First-principles data

Task: estimate the CHGNet 0.3.0 (machine-learned potential) result for NiCoSi4 [P4/mmm, #123] (pressure: 1.5 GPa).
Answer: lowest q = 0 optical phonon frequency ν_opt (minus sign if imaginary) -158.8 cm^-1

Q: What does PBEsol give for Co6NbTa [P4/mmm, #123] (pressure: 16 GPa)?
A: The electronic DOS in a window of about ±0.2 eV centered on the Fermi energy is 0.826 states/eV per atom.